Computed values

Formula & Case & Theory & Remark & Result \\
\hline
reaction Rh(cod)(Cp)* + O* → Rh(cyclo[CCHCHCHCH])(cod)* + OH* on Rh(211) & cod: 1,5-cyclooctadiene & harmonic transition-state theory on rev-vdW-DF2 & this method missed its lab check on barriers & log10 k$_{fwd}$ (s⁻¹ per site, unit coverages) at 200 °C 2.5; log10 k$_{fwd}$ (s⁻¹ per site, unit coverages) at 300 °C 4.5; log10 k$_{fwd}$ (s⁻¹ per site, unit coverages) at 400 °C 5.8; log10 k$_b$ (s⁻¹ per site, unit coverages) at 300 °C -6.6 \\
surface reaction MoCl$_5$_ads → MoCl$_4$_ads + Cl_ads on Mo(110) with 10.7 × 10¹⁴ cm⁻² of preadsorbed Si & supercell area of 1.12 nm² & harmonic transition-state theory on rev-vdW-DF2 & this method missed its lab check on clean surfaces' barriers; an adsorbed state may be short-lived; it may split as it lands; no saddle, as the path falls straight to the products; may be too fast, as any rise to the separated fragments isn't counted & base-10 logarithm of the forward reaction rate constant in s⁻¹ at 200 °C 11.6; base-10 logarithm of the forward reaction rate constant in s⁻¹ at 300 °C 11.7; base-10 logarithm of the forward reaction rate constant in s⁻¹ at 400 °C 11.7 \\
the reaction CHCCHCCH* → CHCCHCC* + H* on Ru(0001) & - & harmonic transition-state theory on rev-vdW-DF2 & this method missed its lab check on barriers & base-10 logarithm of the forward reaction rate constant in s⁻¹ at 200 °C 5.3; base-10 logarithm of the forward reaction rate constant in s⁻¹ at 300 °C 6.7; base-10 logarithm of the forward reaction rate constant in s⁻¹ at 400 °C 7.7; log10 k$_b$ (s⁻¹ per site, unit coverages) at 300 °C 6.5 \\
reaction SiN* → N* + Si* on Si-terminated MnP-type RhSi(011) (axes b < a < c) & - & harmonic transition-state theory on r2SCAN+rVV10//rev-vdW-DF2 & the same calculation in rev-vdW-DF2 missed its lab check on barriers & base-10 logarithm of the forward reaction rate constant in s⁻¹ at 200 °C -2.6; base-10 logarithm of the forward reaction rate constant in s⁻¹ at 300 °C 0.1; base-10 logarithm of the forward reaction rate constant in s⁻¹ at 400 °C 2.1; log10 k$_b$ (s⁻¹ per site, unit coverages) at 300 °C 7.9 \\
the reaction Al(N(CH3)2)2(Me-amd)* → Al(N(CH3)2)(Me-amd)* + N(CH3)2* on Al/Rh-terminated RhAl(110) & Me-amd: N,N'-dimethylacetamidinate & harmonic transition-state theory on r2SCAN+rVV10//rev-vdW-DF2 & the same calculation in rev-vdW-DF2 missed its lab check on barriers; the barrier may be far too high, as the path may not begin at the reactant's lowest pose & base-10 logarithm of the forward reaction rate constant in s⁻¹ at 200 °C 5.8; base-10 logarithm of the forward reaction rate constant in s⁻¹ at 300 °C 7.2; base-10 logarithm of the forward reaction rate constant in s⁻¹ at 400 °C 8.2; log10 k$_b$ (s⁻¹ per site, unit coverages) at 300 °C 2.1; common logarithm of the reaction probability per molecule striking the surface from the gas at 300 °C 0.0 \\
MoO(HCl)(NH)Cl$_3$_ads → MoO(NH)Cl$_3$_ads + HCl_ads on Mo$_2$N(001) (β phase, Mo/N surface termination) & - & harmonic transition-state theory on rev-vdW-DF2 & this method missed its lab check on barriers; no saddle, as the path falls straight to the products & base-10 logarithm of the forward reaction rate constant in s⁻¹ at 200 °C 12.7; base-10 logarithm of the forward reaction rate constant in s⁻¹ at 300 °C 12.7; base-10 logarithm of the forward reaction rate constant in s⁻¹ at 400 °C 12.7; log10 k$_b$ (s⁻¹ per site, unit coverages) at 300 °C -0.2 \\
reaction N2* → 2 N* on Si-terminated tetragonal MoSi2(112) precovered with 16.9 Si per nm² & supercell area of 1.24 nm² & harmonic transition-state theory on optB88-vdW//rev-vdW-DF2 & the same calculation in rev-vdW-DF2 missed its lab check on clean surfaces' barriers; the surface itself rearranges; the layer rearranges into a lower form than its reference; the layer has a lower arrangement that the search missed; counts from the reactant's rearranged layer & base-10 logarithm of the forward reaction rate constant in s⁻¹ at 200 °C 3.7; base-10 logarithm of the forward reaction rate constant in s⁻¹ at 300 °C 4.6; base-10 logarithm of the forward reaction rate constant in s⁻¹ at 400 °C 5.2; log10 k$_b$ (s⁻¹ per site, unit coverages) at 300 °C -4.4 \\
reaction HCl* + O* → OH* + Cl* on Ru/Si-terminated CsCl-type RuSi(110) & - & harmonic transition-state theory on optB88-vdW//rev-vdW-DF2 & the same calculation in rev-vdW-DF2 missed its lab check on barriers & log10 k$_{fwd}$ (s⁻¹ per site, unit coverages) at 200 °C 11.4; log10 k$_{fwd}$ (s⁻¹ per site, unit coverages) at 300 °C 11.5; log10 k$_{fwd}$ (s⁻¹ per site, unit coverages) at 400 °C 11.5; log10 k$_b$ (s⁻¹ per site, unit coverages) at 300 °C 5.2 \\
ligand loss from adsorbed Ir(cyclo[C(CHCH$_3$)CHCHCHCH])(chd) to give Ir(chd)* and cyclo[C(CHCH$_3$)CHCHCHCH]* on Ir(211) & chd: 1,3-cyclohexadiene & harmonic transition-state theory on rev-vdW-DF2 & this method missed its lab check on barriers; an earlier saddle may be higher; no saddle, and the path may rise further & base-10 logarithm of the forward reaction rate constant in s⁻¹ at 200 °C 11.6; base-10 logarithm of the forward reaction rate constant in s⁻¹ at 300 °C 11.8; base-10 logarithm of the forward reaction rate constant in s⁻¹ at 400 °C 11.9; log10 k$_b$ (s⁻¹ per site, unit coverages) at 300 °C 5.4 \\
Si$_3$H$_8$(a) → SiH$_3$SiH$_2$(a) + SiH$_3$(a) at the Si-terminated TaSi$_2$(10$\bar{1}$2) surface & - & harmonic transition-state theory on optB88-vdW//rev-vdW-DF2 & the same calculation in rev-vdW-DF2 missed its lab check on barriers; the barrier may be too low, as DFT didn't follow the whole path; it probably has a faster way to split; an earlier saddle may be higher & base-10 logarithm of the forward reaction rate constant in s⁻¹ at 200 °C 10.8; base-10 logarithm of the forward reaction rate constant in s⁻¹ at 300 °C 11.0; base-10 logarithm of the forward reaction rate constant in s⁻¹ at 400 °C 11.1; log10 k$_b$ (s⁻¹ per site, unit coverages) at 300 °C 3.0; common logarithm of the reaction probability per molecule striking the surface from the gas at 300 °C 0.0 \\
Al(N(CH$_3$)$_2$)3I → Al(N(CH$_3$)$_2$)3 + I (all species adsorbed, Al$_3$Ta(110), Al termination) & - & harmonic transition-state theory on rev-vdW-DF2 & this method missed its lab check on barriers & base-10 logarithm of the forward reaction rate constant in s⁻¹ at 200 °C 7.2; base-10 logarithm of the forward reaction rate constant in s⁻¹ at 300 °C 8.3; base-10 logarithm of the forward reaction rate constant in s⁻¹ at 400 °C 9.1; log10 k$_b$ (s⁻¹ per site, unit coverages) at 300 °C 1.8 \\
the reaction SiH3OC(CH3)(CHC(CH3)(O))* → acac* + SiH3* on Co/Si-terminated CoSi(100) & acac: acetylacetonate & harmonic transition-state theory on optB88-vdW//rev-vdW-DF2 & the same calculation in rev-vdW-DF2 missed its lab check on barriers; a lower, chelated state may have been missed; it probably has a faster way to split & base-10 logarithm of the forward reaction rate constant in s⁻¹ at 200 °C 0.6; base-10 logarithm of the forward reaction rate constant in s⁻¹ at 300 °C 2.7; base-10 logarithm of the forward reaction rate constant in s⁻¹ at 400 °C 4.2 \\
HI_ads + O_ads -> OH_ads + I_ads on t-WSi$_2$(112) (Si-terminated) & - & harmonic transition-state theory on RPBE//rev-vdW-DF2 & the surface itself rearranges & log10 k$_{fwd}$ (s⁻¹ per site, unit coverages) at 200 °C 11.1; log10 k$_{fwd}$ (s⁻¹ per site, unit coverages) at 300 °C 11.2; log10 k$_{fwd}$ (s⁻¹ per site, unit coverages) at 400 °C 11.3; log10 k$_b$ (s⁻¹ per site, unit coverages) at 300 °C -4.7 \\
H elimination from adsorbed cyclo[CH$_2$CH$_2$CH$_2$CH$_2$CH$_2$CH$_2$] to adsorbed cyclo[CH$_2$CH$_2$CH$_2$CH$_2$CH$_2$CH] plus adsorbed H on the Al-terminated Al$_3$Ti(110) surface & - & harmonic transition-state theory on rev-vdW-DF2 & this method missed its lab check on barriers & base-10 logarithm of the forward reaction rate constant in s⁻¹ at 200 °C -3.4; base-10 logarithm of the forward reaction rate constant in s⁻¹ at 300 °C -0.6; base-10 logarithm of the forward reaction rate constant in s⁻¹ at 400 °C 1.3; log10 k$_b$ (s⁻¹ per site, unit coverages) at 300 °C 4.0; common logarithm of the reaction probability per molecule striking the surface from the gas at 300 °C -12.5 \\
*CHC(O)CHO → *CHC(O)CO + *H over Cu(111) & - & harmonic transition-state theory on optB88-vdW//rev-vdW-DF2 & the same calculation in rev-vdW-DF2 missed its lab check on barriers & base-10 logarithm of the forward reaction rate constant in s⁻¹ at 200 °C 2.9; base-10 logarithm of the forward reaction rate constant in s⁻¹ at 300 °C 4.8; base-10 logarithm of the forward reaction rate constant in s⁻¹ at 400 °C 6.0; log10 k$_b$ (s⁻¹ per site, unit coverages) at 300 °C 9.0 \\
Al(C$_2$H$_5$)Br$_2$* → AlBr$_2$* + C$_2$H$_5$* on Al-terminated γ-TiAl(110) & - & harmonic transition-state theory on r2SCAN+rVV10//rev-vdW-DF2 & the same calculation in rev-vdW-DF2 missed its lab check on barriers; the slab's lower magnetic state isn't used & base-10 logarithm of the forward reaction rate constant in s⁻¹ at 200 °C 9.3; base-10 logarithm of the forward reaction rate constant in s⁻¹ at 300 °C 9.8; base-10 logarithm of the forward reaction rate constant in s⁻¹ at 400 °C 10.2; log10 k$_b$ (s⁻¹ per site, unit coverages) at 300 °C 11.6; common logarithm of the reaction probability per molecule striking the surface from the gas at 300 °C 0.0 \\
AlH$_3$Cl(a) → AlH$_3$(a) + Cl(a) on the Al-terminated (100) face of RuAl & - & harmonic transition-state theory on rev-vdW-DF2 & this method missed its lab check on barriers & base-10 logarithm of the forward reaction rate constant in s⁻¹ at 200 °C 6.6; base-10 logarithm of the forward reaction rate constant in s⁻¹ at 300 °C 7.8; base-10 logarithm of the forward reaction rate constant in s⁻¹ at 400 °C 8.6; log10 k$_b$ (s⁻¹ per site, unit coverages) at 300 °C 10.1 \\
reaction BC* → B* + C* on Al/Co-terminated CoAl(110) & - & harmonic transition-state theory on RPBE//rev-vdW-DF2 & the saddle has no imaginary mode on a rigid slab & base-10 logarithm of the forward reaction rate constant in s⁻¹ at 200 °C 1.0; base-10 logarithm of the forward reaction rate constant in s⁻¹ at 300 °C 3.1; base-10 logarithm of the forward reaction rate constant in s⁻¹ at 400 °C 4.6; log10 k$_b$ (s⁻¹ per site, unit coverages) at 300 °C -1.5 \\
CH$_3$CH(a) → CH$_2$CH(a) + H(a) on the Si-terminated (111) face of NiSi$_2$ & - & harmonic transition-state theory on optB88-vdW//rev-vdW-DF2 & the same calculation in rev-vdW-DF2 missed its lab check on barriers & base-10 logarithm of the forward reaction rate constant in s⁻¹ at 200 °C 8.1; base-10 logarithm of the forward reaction rate constant in s⁻¹ at 300 °C 9.0; base-10 logarithm of the forward reaction rate constant in s⁻¹ at 400 °C 9.6; log10 k$_b$ (s⁻¹ per site, unit coverages) at 300 °C 6.4 \\
SiBrCl$_3$(a) → SiBrCl$_2$(a) + Cl(a) step on the C49-TiSi$_2$(021) slab terminated by Si (bulk cell with a < c < b) & - & harmonic transition-state theory on RPBE//rev-vdW-DF2 & the reactant is unbound in this method, so this means little & base-10 logarithm of the forward reaction rate constant in s⁻¹ at 200 °C 2.1; base-10 logarithm of the forward reaction rate constant in s⁻¹ at 300 °C 3.9; base-10 logarithm of the forward reaction rate constant in s⁻¹ at 400 °C 5.2 \\